formula & symmetry & functional & ΔH$_{f}$ [eV/atom] \\
\hline
LaCoH$_{5}$ & Immm & r²SCAN & -0.5 \\
Mg3CdTi4N8 & P1 & PET-MAD-S 1.6 (machine-learned potential) & -1.3 \\